DFT results

crystal & symmetry & system & functional & remark & result \\
\hline
Al5ZnS8 & F-43m, no. 216 & Se-on-S substitution (Se_S) (next to 3 Al and 1 Zn), on 1 of 32 sublattice sites & r2SCAN+SOC & doubtful & electronic DOS in a window of about ±0.4 eV centered on the Fermi energy 0.153 states/eV per atom \\
A15 PtTi3 & - & As-on-Ti substitution (As_Ti), on 1 of 24 sublattice sites & DFT-r2SCAN & - & electronic DOS in a window of about ±0.4 eV centered on the Fermi energy 1.076 states/eV per atom \\
TiAl3-type Pd3V & - & Mo-on-vanadium substitution (Mo_V), with 20% molybdenum & MN15-L & doubtful & electronic DOS in a window of about ±0.4 eV centered on the Fermi energy 0.811 states/eV per atom; spin polarization near EF 39.75 %; net spin magnetic moment per cell 7.04 Bohr magnetons; largest on-site spin moment 2.221 Bohr magnetons \\
cadmium oxide (CdO) & Fm-3m, no. 225 & Ge-on-Cd substitution (Ge_Cd), on 1 of 16 sublattice sites & r2SCAN+rVV10 & - & electronic DOS in a window of about ±0.4 eV centered on the Fermi energy 0.061 states/eV per atom \\
Ni5Si2 & P2/m, no. 10 & - & DFT-PBEsol & - & electronic DOS in a window of about ±0.4 eV centered on the Fermi energy 0.609 states/eV per atom \\
Nb2WAlC2 & P3m1 & neutral Nb vacancy (site 4 of 4), 48-atom cell & DFT-HSE06 & - & electronic DOS in a window of about ±0.4 eV centered on the Fermi energy 0.312 states/eV per atom \\
Al6TaTi5 & Cmmm, no. 65 & - & HISS & - & electronic DOS in a window of about ±0.4 eV centered on the Fermi energy 0.454 states/eV per atom \\
Zr6BI12 & R-3 & neutral B interstitial, 38-atom cell & DFT-r2SCAN & - & electronic DOS in a window of about ±0.4 eV centered on the Fermi energy 0.305 states/eV per atom \\